When RaSrAs2 (space group No. 189) (temperature: 300) is calculated with Boltzmann equation in PET-MAD, on a structure that the potential relaxed and DFT didn't, the mean lattice thermal conductivity κL at room temperature (BTE, machine learning potential) is 1.22 W/m-K, the maximum directional lattice thermal conductivity κ_lat at room temperature (BTE with MLIP force constants) is 1.27 W/m-K, the lowest directional lattice thermal conductivity at room temperature from the Boltzmann transport equation with a machine-learning interatomic potential is 1.20 W/m-K, the ratio of κL along the most conductive direction to that along the least conductive at room temperature (Boltzmann transport, ML interatomic potential) is 1.06, the average isotopically pure lattice thermal conductivity at room temperature (BTE, machine-learning potential) is 1.23 W/m-K and the MLIP-predicted mean relative line width of the phonon modes at room temperature from the Peierls-Boltzmann equation is 2.9 %. We ran r²SCAN+rVV10 on ScCBr (space group No. 12) and found that its formation energy is -1.19 eV atom⁻¹. When Ta2Nb (space group No. 139) is calculated with PBEsol with the coupling to phonons, the electronic specific heat coefficient γ is 17.84 mJ/(mol K²). We ran r²SCAN, of the electrons alone, at long wavelengths on cubic cesium tin tribromide and found that its optical birefringence is 0.000 and its refr. index is 2.612. When MoPt2 (space group No. 71) is calculated with DFT-r2SCAN, the planar-surface αs is 34 %, the −Re(ε)/Im(ε) at a wavelength of 633 nm is 0.00, the power reflection coefficient at 633 nm is 60 % and the luminous transmittance in daylight (10 nm film) is 10 %. When PdPt2Bi2Te2 (space group R3m) (element: Pt) is calculated with DFT-r2SCAN, the average screening contribution to the Pt 4f7/2 shift is 0.62 eV. When RhIr (space group Fd-3m) is calculated with DFT-r2SCAN, the computed electronic band gap is 0.00 eV. When Th3CoAl3Si2 (space group No. 189) is calculated with DFT-r2SCAN, the volume is 20.7 Å³ per atom. We ran DFT-r2SCAN on TeS (space group No. 154) and found that its theoretical density is 4.27 g/cm^3, its energy above the lowest-energy combination of other phases is 54 meV/atom and its cohesive energy Ec is 2.56 eV atom⁻¹. When KThSe4 (space group No. 47) is calculated with r²SCAN+rVV10, the total magnetic moment per atom is 0.00 Bohr magnetons per atom. We ran r²SCAN+rVV10 on NaLiV2O6 (space group No. 15) and found that its theoretical density is 3.10 g/cm^3, its energy above the lowest-energy combination of other phases is 1 meV/atom and its cohesive energy Ec is 5.51 eV atom⁻¹. When SnGeTe2 (space group No. 160) is calculated with r²SCAN+rVV10, the volume is 31.1 Å³ per atom. When LaIr3Ga2 (space group No. 191) is calculated with DFT-r2SCAN, the volume is 17.7 Å³ per atom. We ran DFT-r2SCAN on KCu2Si (space group No. 166) and found that its r2SCAN square-wire resistivity ρ (w = 8 nm, T = 300 K) is 19.1 μΩ-cm. We ran DFT-HSE06 on SbAsI6 (space group R3) and found that its computed electronic band gap is 2.56 eV. We ran DFT-HSE06 on Li6NCl3 (space group No. 225) and found that its computed electronic band gap is 3.69 eV. We ran G0W0 with spin-orbit coupling on CsSnI2Cl (space group Pnma) and found that its computed electronic band gap is 3.50 eV. We ran DFT-r2SCAN on wurtzite boron monophosphide and found that its theoretical density is 2.97 g/cm^3, its energy above the lowest-energy combination of other phases is 14 meV/atom and its cohesive energy Ec is 5.26 eV atom⁻¹. When BP (F-43m) is measured, the cohesive energy is 5.04 eV per atom (heats of formation). When BP (cubic, F-43m) is measured, the density is 2.97 g/cm³ (theoretical density). When KW2O6 (space group No. 225) is calculated with DFT-r2SCAN, the computed electronic band gap is 0.00 eV. When LiTl2 (space group No. 139) is calculated with linear response in r²SCAN, the total EPC strength is 0.98. We ran DFT-r2SCAN on tristrontium aluminate (Sr3Al2O6) (space group No. 139) and found that its total magnetic moment per atom is 0.00 Bohr magnetons per atom. When LiNi3O4 (space group No. 12) is calculated with r²SCAN+U, the largest atomic magnetic moment is 1.66 μB, the saturation magnetisation μ_0M_s is 0.17 T and the energy by which FM order is favored over the best competing order is -77 meV per magnetic atom. We ran r²SCAN+rVV10 on (H3O)Ge2HBr2 (space group No. 160) and found that its computed electronic band gap is 0.63 eV. When Ca2Tl2N (space group No. 164) (wavelength: 633, thickness: 10) is calculated with r²SCAN+rVV10, the C* is 3, the planar-surface αs is 42 %, the T_vis (10 nm film) is 33 % and the photon-energy span of the hyperbolic band is 0.38 eV. When Ba2AgAuP2 (space group No. 187) is calculated with r²SCAN+rVV10, the theoretical density is 6.95 g/cm^3, the energy above the lowest-energy combination of other phases is 1 meV/atom and the cohesive energy Ec is 4.05 eV atom⁻¹. We ran DFT-r2SCAN on GdCo2B2 (space group No. 139) (remark: the magnetic order is undecided) and found that its largest atomic magnetic moment is 7.06 μB, its saturation magnetisation μ_0M_s is 1.38 T, its Fermi-level spin polarization magnitude is 6 % and its energy by which FM order is favored over the best competing order is 3 meV per magnetic atom. Measurements on it find a saturation moment per atom of 1.28 μB. When NaMgSb (space group P63mc) is calculated with DFT-r2SCAN, the theoretical density is 3.63 g/cm^3 and the cohesive energy Ec is 2.38 eV atom⁻¹. When ScGaH (space group No. 63) is calculated with DFT-r2SCAN, the theoretical density is 4.81 g/cm^3, the energy above the lowest-energy combination of other phases is 57 meV/atom, the cohesive energy Ec is 3.70 eV atom⁻¹ and the total density of states (TDOS) at EF is 0.31 per eV per atom. When Ni2GaAl2Ge (space group No. 115) is calculated with DFT-r2SCAN, the formation energy is -0.41 eV atom⁻¹. When YbCoSi3 (space group No. 107) is calculated with DFT-r2SCAN, the bulk resistivity at room temperature is 17.7 μΩ-cm. When K2MoO4(CO2) (space group C2) is calculated with DFT-r2SCAN, the total magnetic moment per atom is 0.00 Bohr magnetons per atom. We ran DFT-r2SCAN on L21 Ni2HfAl and found that its r2SCAN square-wire resistivity ρ (w = 8 nm, T = 300 K) is 42.5 μΩ-cm.